Simulation summary

Y2NiRh (P4/mmm) | DFT-r2SCAN | real part of the dielectric function at 633 nm: -4.3 | ε″(633 nm): 9.6
Sr2PdCu (P21/m) | DFT-r2SCAN | real part of the dielectric function at 633 nm: -5.4 | ε″(633 nm): 12
scandium rhodium silver boride Sc₂Rh₅AgB₂ (No. 127) | DFT-r2SCAN | real part of the dielectric function at 633 nm: -2.5 | ε″(633 nm): 24
gold bismuth antimonide Au₄BiSb₃ (No. 221) | DFT-r2SCAN | real part of the dielectric function at 633 nm: -22 | ε″(633 nm): 23
Zr-Pt-Ga compound Zr₂PtGa (No. 11) | DFT-r2SCAN | real part of the dielectric function at 633 nm: -0.87 | ε″(633 nm): 18
Ti-Pd-Al compound TiPdAl₅ (No. 123) | DFT-r2SCAN | real part of the dielectric function at 633 nm: 3.7 | ε″(633 nm): 19
Ni3RhB2 (C2/m) | DFT-r2SCAN | real part of the dielectric function at 633 nm: 0.39 | ε″(633 nm): 19
V-Ir-Pt compound VIr₂Pt (No. 123) | DFT-r2SCAN | real part of the dielectric function at 633 nm: 8.3 | ε″(633 nm): 53
Hf-Ta-Pd compound HfTa₂Pd₉ (No. 139) | DFT-r2SCAN | real part of the dielectric function at 633 nm: 16 | ε″(633 nm): 22
Ni-Cu-Zn compound Ni₂Cu₅Zn₂ (No. 8) | DFT-r2SCAN | real part of the dielectric function at 633 nm: -11 | ε″(633 nm): 17
Sr-Cu-Ga compound SrCuGa₃ (No. 107) | DFT-r2SCAN | real part of the dielectric function at 633 nm: -15 | ε″(633 nm): 18
Ti6Sn2C (P-3m1) | DFT-r2SCAN | real part of the dielectric function at 633 nm: 2.9 | ε″(633 nm): 14